Calculated properties

According to HSE06@PBE, the (11-20) surface of CsRbF2 in R-3m (4.2 Å film) has an electron affinity of 0.80 eV. At the HSE06@PBE level, the ferroelectric lithium metaniobate(11-20) surface in R3c (film thickness 7.7 Å) shows an electron affinity of 3.58 eV. In the lab, LiNbO3 (R3c) shows an electron affinity of 1.5 eV.